Calculated properties

β-Si3N4(0001) bearing 6.0 NH2 groups and 6.0 NH groups per nm², reaction Hf-N-H* + TaCl5 → Hf-N-TaCl4* + HCl (next cycle's ligand exchange; following N-H* + HfCl4 → N-HfCl3* + HCl and then N-HfCl3* + NH3 → N-HfCl2(NH2)* + HCl and then N-HfCl2(NH2)* + NH3 → N-HfCl(NH2)2* + HCl and then N-HfCl(NH2)2* + NH3 → N-Hf(NH2)3* + HCl; the grafted Hf is bonded to one N and two NH2 of the surface), 1.50 nm² surface cell / transition-state theory on HSE06-D3(BJ)//r²SCAN+rVV10 (remark: r2SCAN+rVV10 missed its lab check on barriers; a higher saddle may lie on the way; other bonds change too; the products lie above the transition state) / base-10 logarithm of the rate constant (s⁻¹) at 100 °C, with the adsorbed state as the initial state 7.2 / base-10 logarithm of the rate constant (s⁻¹) at 200 °C, with the adsorbed state as the initial state 8.6 / base-10 logarithm of the rate constant (s⁻¹) at 300 °C, with the adsorbed state as the initial state 9.6 / base-10 logarithm of the rate constant (s⁻¹) at 400 °C, with the adsorbed state as the initial state 10.3
otherwise H-covered Si(001)-2×1, calculated in a cell of four dimers, reaction Cl* + H* → HCl(g) (recombinative desorption) at neighbouring atoms of two dimers in one row (Si-Cl and Si-H), 1.18 nm² surface cell / transition-state theory on HSE06-D3(BJ)//r²SCAN+rVV10 (remark: r2SCAN+rVV10 missed its lab check on barriers; a lower path may exist; the saddle may be that of another motion) / log₁₀ of the first-order rate constant for barrier crossing at 400 °C, in s⁻¹ -8.3 / log₁₀ of the first-order rate constant for barrier crossing at 600 °C, in s⁻¹ -3.0 / log₁₀ of the first-order rate constant for barrier crossing at 800 °C, in s⁻¹ 0.3 / log₁₀ of the first-order rate constant for barrier crossing at 1000 °C, in s⁻¹ 2.6
non-crystalline SiO2 with free OH at an areal density of 1.4 nm⁻², etch step (*O)3Si(OH) + HF(g) + H2O(g) → (*O)2SiF(OH) + *OH + H2O(g) (HF breaking the Si-O back bond, with H2O as the proton's relay), reacting Si initially has O nearest neighbors at 1.62, 1.63, 1.65 and 1.66 Å and loses its bond to the one at 1.66 Å, 1.45 nm² cell / transition-state theory on rev-vdW-DF2//r²SCAN+rVV10 (remark: r2SCAN+rVV10 missed its lab check on barriers; a lower adsorbed state, with the proton already passed, may exist; one patch of a glass that a learned potential made; one site of one small amorphous model; the surface is metastable, as it has a lower form) / log10 of the forward rate constant (s⁻¹) at 25 °C, starting from the adsorbed reactant 3.0 / log10 of the forward rate constant (s⁻¹) at 250 °C, starting from the adsorbed reactant 6.8 / log10 of the forward rate constant (s⁻¹) at 600 °C, starting from the adsorbed reactant 8.7
GaP(110) surface without adsorbates, reaction As (adatom) + P (top layer) → As (top layer) + P (adatom) (an adatom's exchange into the top layer), 1.25 nm² surface cell / transition-state theory on rev-vdW-DF2//r²SCAN+rVV10 (remark: not checked against measurements; a lower path may exist) / log₁₀ of the first-order rate constant for barrier crossing at 400 °C, in s⁻¹ 4.2 / log₁₀ of the first-order rate constant for barrier crossing at 550 °C, in s⁻¹ 5.7 / log₁₀ of the first-order rate constant for barrier crossing at 700 °C, in s⁻¹ 6.7
otherwise H-terminated 4H-SiC(000-1) with bilayer steps, reaction CH3* + H* → CH4(g) (recombinative desorption) at an atom of a step's edge and the lower terrace's nearest (Si-CH3 and C-H), 2.62 nm² surface cell / transition-state theory on HSE06-D3(BJ)//r²SCAN+rVV10 with a ωB97M-V cluster correction (remark: r2SCAN+rVV10 missed its lab check on barriers; a state with two lone dangling bonds may have a lower, spin-polarized form) / log₁₀ of the first-order rate constant for barrier crossing at 1100 °C, in s⁻¹ 1.3 / log₁₀ of the first-order rate constant for barrier crossing at 1350 °C, in s⁻¹ 3.2 / log₁₀ of the first-order rate constant for barrier crossing at 1600 °C, in s⁻¹ 4.6
GaN (10-10) surface, otherwise clean, reaction CH3* + H* → CH4(g) (recombinative desorption) at two bonded surface atoms (Sc-CH3 and N-H), 1.32 nm² surface cell / transition-state theory on HSE06-D3(BJ)//r²SCAN+rVV10 (remark: r2SCAN+rVV10 missed its lab check on barriers) / log₁₀ of the first-order rate constant for barrier crossing at 700 °C, in s⁻¹ 7.1 / log₁₀ of the first-order rate constant for barrier crossing at 900 °C, in s⁻¹ 7.9 / log₁₀ of the first-order rate constant for barrier crossing at 1100 °C, in s⁻¹ 8.6
bixbyite-structure In2O3(111) surface hydroxylated with 3.4 bridge-bonded OH per nm², reaction O-H* + O-InMe2* → (O)2InMe* + CH4 (later ligand exchange; following O-H* + InMe3 → O-InMe2* + CH4; the grafted In is bonded to one O and one OH of the surface), 1.78 nm² surface cell / transition-state theory on rev-vdW-DF2//r²SCAN+rVV10 (remark: r2SCAN+rVV10 missed its lab check on barriers; a lower path may exist) / log₁₀ of the first-order rate constant for barrier crossing at 100 °C, in s⁻¹ -3.0 / log₁₀ of the first-order rate constant for barrier crossing at 200 °C, in s⁻¹ 0.4 / log₁₀ of the first-order rate constant for barrier crossing at 300 °C, in s⁻¹ 2.6 / log₁₀ of the first-order rate constant for barrier crossing at 400 °C, in s⁻¹ 4.2
Nb(110) at a terrace loading of 0.8 Cl/nm², etch step *NbOCl + *Cl → NbOCl2(g) (the Nb is an adatom, and takes Cl from the terrace), 1.23 nm² surface cell / transition-state theory on rev-vdW-DF2//r²SCAN+rVV10 (remark: not checked against measurements; the products lie above the transition state; the saddle may be that of another motion) / log10 of the barrier-crossing rate constant in s⁻¹ at 25 °C 4.9 / log10 of the barrier-crossing rate constant in s⁻¹ at 250 °C 8.2 / log10 of the barrier-crossing rate constant in s⁻¹ at 600 °C 9.9
otherwise clean 2×1-reconstructed Si(001) with one As atom at the closest like top site that shares no bond with the site, reaction H* + H* → H2(g) (recombinative desorption) at the two atoms of one dimer (Si-H and Si-H), 2.36 nm² surface cell / transition-state theory on RPBE//r²SCAN+rVV10 (remark: r2SCAN+rVV10 missed its lab check on barriers) / log₁₀ of the first-order rate constant for barrier crossing at 400 °C, in s⁻¹ -4.2 / log₁₀ of the first-order rate constant for barrier crossing at 600 °C, in s⁻¹ -0.2 / log₁₀ of the first-order rate constant for barrier crossing at 800 °C, in s⁻¹ 2.4 / log₁₀ of the first-order rate constant for barrier crossing at 1000 °C, in s⁻¹ 4.2
Pt(111) at a terrace loading of 5.6 Cl/nm², etch step *PtCl3 + *Cl → PtCl4(g) (the Pt is an adatom, and takes Cl from the terrace), 1.07 nm² surface cell / transition-state theory on RPBE//r²SCAN+rVV10 (remark: not checked against measurements; a higher saddle may lie on the way; its electronic state is in doubt; the products lie above the transition state) / log10 of the barrier-crossing rate constant in s⁻¹ at 25 °C 1.5 / log10 of the barrier-crossing rate constant in s⁻¹ at 250 °C 6.3 / log10 of the barrier-crossing rate constant in s⁻¹ at 600 °C 8.8
AlN(10-10), with one NH2 on each top Al and one H on each top N, reaction N-H* + AlEt3 → N-AlEt2* + C2H6 (first ligand exchange), 0.93 nm² cell / transition-state theory on rev-vdW-DF2//r²SCAN+rVV10 (remark: r2SCAN+rVV10 missed its lab check on barriers) / base-10 logarithm of the rate constant (s⁻¹) at 100 °C, with the adsorbed state as the initial state -1.6 / base-10 logarithm of the rate constant (s⁻¹) at 200 °C, with the adsorbed state as the initial state 1.3 / base-10 logarithm of the rate constant (s⁻¹) at 300 °C, with the adsorbed state as the initial state 3.1 / base-10 logarithm of the rate constant (s⁻¹) at 400 °C, with the adsorbed state as the initial state 4.4
Si0.5Ge0.5(001)-(2×1):H, with the reaction site excluded from the H coverage, reaction Ge2H6(g) → GeH3* + GeH3* (dissociative adsorption) at the two atoms of one dimer (bare Si and bare Si), 2.46 nm² surface cell / transition-state theory on ωB97M-V//r²SCAN+rVV10 (remark: r2SCAN+rVV10 missed its lab check on barriers; a lower path may exist; one random arrangement of the alloy) / base-10 logarithm of the rate constant (s⁻¹) at 800 °C, with the adsorbed state as the initial state 9.3 / base-10 logarithm of the rate constant (s⁻¹) at 1000 °C, with the adsorbed state as the initial state 9.7
clean Si(001)-2x1 with its in-plane lattice constant changed by +3.0%, reaction P (second layer) + Si (top layer) → P (top layer) + Si (second layer) (direct exchange between the top two layers; the two bonded atoms swap places directly, with no adatom or vacancy to help), 2.51 nm² surface cell / transition-state theory on HSE06-D3(BJ)//r²SCAN+rVV10 (remark: not checked against measurements; a bare dimer is flat rather than buckled in some state; its electronic state is in doubt; on this stretched face a flat dimer may be lower) / log₁₀ of the first-order rate constant for barrier crossing at 400 °C, in s⁻¹ 2.8 / log₁₀ of the first-order rate constant for barrier crossing at 600 °C, in s⁻¹ 5.1 / log₁₀ of the first-order rate constant for barrier crossing at 800 °C, in s⁻¹ 6.5 / log₁₀ of the first-order rate constant for barrier crossing at 1000 °C, in s⁻¹ 7.5
Ru(0001)-(2×2)-O surface (0.25 ML, hcp sites), reaction H2S → SH* + H* (dissociative adsorption), 1.01 nm² surface cell / transition-state theory on RPBE//r²SCAN+rVV10 (remark: r2SCAN+rVV10 missed its lab check on barriers) / base-10 logarithm of the rate constant (s⁻¹) at 100 °C, with the adsorbed state as the initial state 8.1 / base-10 logarithm of the rate constant (s⁻¹) at 200 °C, with the adsorbed state as the initial state 9.1 / base-10 logarithm of the rate constant (s⁻¹) at 300 °C, with the adsorbed state as the initial state 9.8 / base-10 logarithm of the rate constant (s⁻¹) at 400 °C, with the adsorbed state as the initial state 10.3
GaN(0001) surface with spectator H adatoms away from the reaction site, reaction CH3* + H* → CH4(g) (recombinative desorption) at two neighbouring top atoms (Ga-CH3 and Ga-H), H on 3 of every 4 surface atoms, 1.05 nm² slab cell / transition-state theory on rev-vdW-DF2//r²SCAN+rVV10 (remark: r2SCAN+rVV10 missed its lab check on barriers) / log₁₀ of the first-order rate constant for barrier crossing at 700 °C, in s⁻¹ 1.2 / log₁₀ of the first-order rate constant for barrier crossing at 900 °C, in s⁻¹ 3.3 / log₁₀ of the first-order rate constant for barrier crossing at 1100 °C, in s⁻¹ 4.7
clean Si(001)-(2×1) surface with Ge as the topmost atomic layer, reaction Ga (second layer) + Ge (top layer) → Ga (top layer) + Ge (second layer) (direct exchange between the top two layers; the two bonded atoms swap places directly, with no adatom or vacancy to help), 2.36 nm² surface cell / transition-state theory on rev-vdW-DF2//r²SCAN+rVV10 (remark: not checked against measurements) / log10 of the rate coefficient in s⁻¹ for the barrier crossing out of an intermediate at 400 °C 8.1 / log10 of the rate coefficient in s⁻¹ for the barrier crossing out of an intermediate at 600 °C 9.3 / log10 of the rate coefficient in s⁻¹ for the barrier crossing out of an intermediate at 800 °C 10.1 / log10 of the rate coefficient in s⁻¹ for the barrier crossing out of an intermediate at 1000 °C 10.6
2×1-reconstructed clean Si(001), reaction Ga (second layer) + Si (top layer) → Ga (top layer) + Si (second layer) (direct exchange between the top two layers; the two bonded atoms swap places directly, with no adatom or vacancy to help), 2.36 nm² surface cell / transition-state theory on HSE06-D3(BJ)//r²SCAN+rVV10 (remark: not checked against measurements; a bare dimer is flat rather than buckled in some state; its electronic state is in doubt) / log₁₀ of the first-order rate constant for barrier crossing at 400 °C, in s⁻¹ 2.9 / log₁₀ of the first-order rate constant for barrier crossing at 600 °C, in s⁻¹ 5.3 / log₁₀ of the first-order rate constant for barrier crossing at 800 °C, in s⁻¹ 6.8 / log₁₀ of the first-order rate constant for barrier crossing at 1000 °C, in s⁻¹ 7.9
H-covered Si(001)-2×1, with one Sn atom in the nearest like top site that isn't bonded to the site, reaction H* + H* → H2(g) (recombinative desorption) at the two atoms of one dimer (Si-H and Si-H), 2.36 nm² cell / transition-state theory on r²SCAN+rVV10 (remark: this method missed its lab check on barriers) / log₁₀ of the first-order rate constant for barrier crossing at 400 °C, in s⁻¹ -6.2 / log₁₀ of the first-order rate constant for barrier crossing at 600 °C, in s⁻¹ -1.7 / log₁₀ of the first-order rate constant for barrier crossing at 800 °C, in s⁻¹ 1.2 / log₁₀ of the first-order rate constant for barrier crossing at 1000 °C, in s⁻¹ 3.1
RuAl(110) at a terrace F density of 4.0 per nm², etch step *AlF + *F → AlF2(g) (the Al is an adatom, and takes F from the terrace), 1.00 nm² surface cell / transition-state theory on rev-vdW-DF2//r²SCAN+rVV10 (remark: not checked against measurements; a higher saddle may lie on the way; its electronic state is in doubt; r2SCAN+rVV10's magnetism here may be an artefact; the products lie above the transition state) / log10 of the barrier-crossing rate constant in s⁻¹ at 25 °C 10.2 / log10 of the barrier-crossing rate constant in s⁻¹ at 250 °C 11.4 / log10 of the barrier-crossing rate constant in s⁻¹ at 600 °C 12.0
hydroxylated m-HfO2(-111), OH_t = 2.3 nm⁻² and OH_br = 2.3 nm⁻² (t = terminal, br = bridging), reaction O-H* + O-HfCl3* → (O)2HfCl2* + HCl (later ligand exchange; following O-H* + HfCl4 → O-HfCl3* + HCl; the grafted Hf is bonded to two O and one OH of the surface), 1.31 nm² surface cell / transition-state theory on r²SCAN+rVV10 (remark: this method missed its lab check on barriers; the products lie above the transition state) / log₁₀ of the first-order rate constant for barrier crossing at 100 °C, in s⁻¹ -6.1 / log₁₀ of the first-order rate constant for barrier crossing at 200 °C, in s⁻¹ -1.9 / log₁₀ of the first-order rate constant for barrier crossing at 300 °C, in s⁻¹ 0.8 / log₁₀ of the first-order rate constant for barrier crossing at 400 °C, in s⁻¹ 2.7
Rh(111) with 1.0 Cl per nm² on its terrace, etch step *RhCl2 + *Cl → RhCl3(g) (the Rh is an adatom, and takes Cl from the terrace), 0.99 nm² cell / transition-state theory on rev-vdW-DF2//r²SCAN+rVV10 (remark: not checked against measurements; a higher saddle may lie on the way; its electronic state is in doubt; r2SCAN+rVV10's magnetism here may be an artefact; the products lie above the transition state) / log10 of the barrier-crossing rate constant in s⁻¹ at 25 °C 6.5 / log10 of the barrier-crossing rate constant in s⁻¹ at 250 °C 9.2 / log10 of the barrier-crossing rate constant in s⁻¹ at 600 °C 10.6
clean GaAs(001)-c(4×4)β, reaction Ga(C2H5)3(g) → Ga(C2H5)2* + C2H5* (dissociative adsorption) at the two atoms of one dimer (bare As and bare As), the dimer is the middle one of its block, 1.28 nm² cell / transition-state theory on r²SCAN+rVV10 (remark: this method missed its lab check on barriers) / base-10 logarithm of the rate constant (s⁻¹) at 400 °C, with the adsorbed state as the initial state 2.1 / base-10 logarithm of the rate constant (s⁻¹) at 550 °C, with the adsorbed state as the initial state 3.9 / base-10 logarithm of the rate constant (s⁻¹) at 700 °C, with the adsorbed state as the initial state 5.2
otherwise clean Ge(001)-2×1 having one Sn atom as dimer partner of the first atom, reaction Cl* + H* → HCl(g) (recombinative desorption) at neighbouring atoms of two dimers in one row (Ge-Cl and Ge-H), 2.56 nm² surface cell / transition-state theory on r²SCAN+rVV10 (remark: this method missed its lab check on barriers; the products lie above the transition state) / log₁₀ of the first-order rate constant for barrier crossing at 300 °C, in s⁻¹ 0.8 / log₁₀ of the first-order rate constant for barrier crossing at 400 °C, in s⁻¹ 2.6 / log₁₀ of the first-order rate constant for barrier crossing at 500 °C, in s⁻¹ 3.9
hydroxylated hexagonal La2O3(0001), with 10.0 OH per nm², etch step *La + *OH + HBr(g) → *La-Br + H2O(g) (HBr turning OH into H2O), 1.20 nm² surface cell / transition-state theory on RPBE//r²SCAN+rVV10 (remark: not checked against measurements; a higher saddle may lie on the way; a lower path may exist; the products lie above the transition state; the saddle covers only a later part of the step; the saddle may be that of another motion; the surface has many forms, and lower ones may exist; the surface is metastable, as it has a lower form) / log10 of the first-order rate constant for the step from the initial state, in s⁻¹, at 25 °C 4.9 / log10 of the first-order rate constant for the step from the initial state, in s⁻¹, at 250 °C 8.4 / log10 of the first-order rate constant for the step from the initial state, in s⁻¹, at 600 °C 10.3
otherwise adsorbate-free Ge(001)-(2×1), reaction GeH3* → GeH2* + H* (decomposition of an adsorbed fragment; the group's H moves to a surface Ge atom that is bonded to its site, and its Ge atom bonds to a surface Ge atom that is bonded to its site) at neighbouring atoms of two dimers in one row (Ge-GeH3 and Ge-H), 2.56 nm² surface cell / transition-state theory on r²SCAN+rVV10 (remark: this method missed its lab check on barriers; a state with two lone dangling bonds may have a lower, spin-polarized form) / log₁₀ of the first-order rate constant for barrier crossing at 300 °C, in s⁻¹ 8.5 / log₁₀ of the first-order rate constant for barrier crossing at 400 °C, in s⁻¹ 9.0 / log₁₀ of the first-order rate constant for barrier crossing at 500 °C, in s⁻¹ 9.5
β-ZrF4(100) with one added ZrF4 unit, ligand transfer F* + Al(CH3)3 → CH3* + AlF(CH3)2, which hands CH3 to the added Zr atom (originally bonded to 6 F), 1.54 nm² cell / transition-state theory on RPBE//r²SCAN+rVV10 (remark: r2SCAN+rVV10 missed its lab check on barriers; a lower path may exist; the products lie above the transition state) / base-10 logarithm of the forward rate constant in s⁻¹ at 150 °C, with the adsorbed state as the initial state 5.0 / base-10 logarithm of the forward rate constant in s⁻¹ at 250 °C, with the adsorbed state as the initial state 6.6 / base-10 logarithm of the forward rate constant in s⁻¹ at 350 °C, with the adsorbed state as the initial state 7.6
clean Si(001)-2×1, with its top layer of Ge, reaction In (adatom) + Ge (top layer) → In (top layer) + Ge (adatom) (an adatom's exchange into the top layer), 2.36 nm² cell / transition-state theory on r²SCAN+rVV10 (remark: not checked against measurements; its electronic state is in doubt) / log₁₀ of the first-order rate constant for barrier crossing at 400 °C, in s⁻¹ 0.9 / log₁₀ of the first-order rate constant for barrier crossing at 600 °C, in s⁻¹ 3.6 / log₁₀ of the first-order rate constant for barrier crossing at 800 °C, in s⁻¹ 5.3 / log₁₀ of the first-order rate constant for barrier crossing at 1000 °C, in s⁻¹ 6.5
hydroxylated α-Al2O3(0001), with 15.3 bridging OH per nm², reaction O-H* + AlMe2(OiPr) → O-AlMe(OiPr)* + CH4 (first ligand exchange), 1.37 nm² cell / transition-state theory on HSE06-D3(BJ)//r²SCAN+rVV10 (remark: r2SCAN+rVV10 missed its lab check on barriers) / base-10 logarithm of the rate constant (s⁻¹) at 100 °C, with the adsorbed state as the initial state 2.5 / base-10 logarithm of the rate constant (s⁻¹) at 200 °C, with the adsorbed state as the initial state 4.6 / base-10 logarithm of the rate constant (s⁻¹) at 300 °C, with the adsorbed state as the initial state 5.9 / base-10 logarithm of the rate constant (s⁻¹) at 400 °C, with the adsorbed state as the initial state 6.9
clean Si(001)-2x1 with its in-plane lattice constant changed by +3.0%, reaction Al (adatom) + Si (top layer) → Al (top layer) + Si (adatom) (an adatom's exchange into the top layer), 2.51 nm² surface cell / transition-state theory on r²SCAN+rVV10 (remark: not checked against measurements; a bare dimer is flat rather than buckled in some state; its electronic state is in doubt; on this stretched face a flat dimer may be lower) / log₁₀ of the first-order rate constant for barrier crossing at 400 °C, in s⁻¹ 5.0 / log₁₀ of the first-order rate constant for barrier crossing at 600 °C, in s⁻¹ 6.8 / log₁₀ of the first-order rate constant for barrier crossing at 800 °C, in s⁻¹ 8.0 / log₁₀ of the first-order rate constant for barrier crossing at 1000 °C, in s⁻¹ 8.8
clean Si0.75Ge0.25(001)-(2×1) with a_in-plane = a_Si (ε = −1.0%), reaction Si2H6(g) → Si2H5* + H* (dissociative adsorption) at the two atoms of one dimer (bare Ge and bare Ge), 2.36 nm² surface cell / transition-state theory on HSE06-D3(BJ)//r²SCAN+rVV10 (remark: r2SCAN+rVV10 missed its lab check on barriers; one random arrangement of the alloy) / base-10 logarithm of the rate constant (s⁻¹) at 800 °C, with the adsorbed state as the initial state 9.2 / base-10 logarithm of the rate constant (s⁻¹) at 1000 °C, with the adsorbed state as the initial state 9.6
hydroxylated β-Ga2O3(010) surface (5.8 terminal OH nm⁻², 5.8 bridging OH nm⁻²), reaction O-H* + InCp → O-In* + CpH (first ligand exchange), 1.37 nm² surface cell / transition-state theory on ωB97M-V//r²SCAN+rVV10 (remark: r2SCAN+rVV10 missed its lab check on barriers) / base-10 logarithm of the rate constant (s⁻¹) at 300 °C, with the adsorbed state as the initial state 6.2 / base-10 logarithm of the rate constant (s⁻¹) at 400 °C, with the adsorbed state as the initial state 7.2
bare Ir(111), reaction Ti(NMe2)3* → Ti(NMe2)2* + NMe2* (further dissociation; following Ti(NMe2)4 → Ti(NMe2)3* + NMe2*; the grafted Ti is bonded to three Ir of the surface), 1.02 nm² cell / transition-state theory on RPBE//r²SCAN+rVV10 (remark: not checked against measurements) / log₁₀ of the first-order rate constant for barrier crossing at 100 °C, in s⁻¹ 2.4 / log₁₀ of the first-order rate constant for barrier crossing at 200 °C, in s⁻¹ 4.6 / log₁₀ of the first-order rate constant for barrier crossing at 300 °C, in s⁻¹ 6.1 / log₁₀ of the first-order rate constant for barrier crossing at 400 °C, in s⁻¹ 7.1